DFT results

[DFT (r2SCAN)] Y₆PSe₅ (space group C2/m, monoclinic): L* value = 66, a* value = 16, b* coordinate in CIELAB colour space = 45, C*_ab = 48
[DFT (r2SCAN)] Sc2Pt4GaAl (space group P4/mmm): nearest-neighbour Pt–Al distance = 2.74 Å, nearest-neighbour Sc–Pt distance = 2.74 Å, nearest-neighbour Pt–Ga distance = 2.77 Å
[r²SCAN shifted to the HSE06 gap] GaRhTaO₆ (space group P4₂nm, tetragonal): ordinary refractive index at 589 nm = 3.41, refractive index n in the crystallographic c direction at λ = 589 nm = 3.98
[r²SCAN+rVV10] rock-salt EuSe (space group Fm-3m): normalized volume derivative of the magnetic moment, (V/M)(dM/dV) = 0.01, bulk modulus (K) = 49.0 GPa; vs experimental value: bulk modulus 48 GPa (cubic)
[r²SCAN+rVV10] K₄Pu₃SbS₈ (space group R3̄m, rhombohedral), recoil-free γ-ray resonance absorption by antimony-121: Sb Mössbauer isomer shift with respect to InSb = -8.78 mm/s, nuclear quadrupole coupling constant of antimony = 1.74 mm/s, EFG tensor eigenvalue V_zz for Sb = -3.97 ×10²¹ V/m², EFG asymmetry parameter η at the Sb site = 0.00
[r²SCAN with spin–orbit coupling] K₃AsO₃S (space group R3c, rhombohedral): valence-band spin splitting Δ_v = 0.00 meV, SOC-induced conduction-band spin splitting = 0.00 meV
[DFT (r2SCAN)] GdPd₂O₄ (space group I4₁/a, tetragonal): ω_p = 2.50 eV, square root of the mean-square Fermi velocity = 2.45 ×10⁵ m/s, bulk resistivity × electron mean free path = 25.5 ×10⁻¹⁶ Ω m², lowest free-carrier plasma energy = 0.42 eV, ω_p,max = 3.05 eV, electrical resistivity times electron mean free path (ρ·λ) for transport along the best axis = 17.4 ×10⁻¹⁶ Ω m²
[r²SCAN+rVV10] RaCa₄Te₅ (space group C2/m, monoclinic): out-of-plane hole effective mass (⊥ ab) = 0.61 m₀, hole effective mass along [100] = 0.69 m₀, b-axis hole mass m_h,b = 0.73 m₀